{"formula": "monoclinic zirconium dioxide", "sg": "P21/c", "case": "gallium incorporated on the zirconium sublattice paired with fluorine incorporated on the oxygen sublattice, charge 0, on the O site with 3 Zr at 2.05 to 2.16 Å, atom: Zr with 6 O at 2.04 to 2.25 Å and 1 F at 2.19 Å, 2.2 Å from the defect", "xc": "HSE06 ΔSCF on r²SCAN geometries", "remark": "such values missed their lab check, which had only other elements", "Zr 3d XPS chemical shift relative to the defect-free host [eV]": 0.30}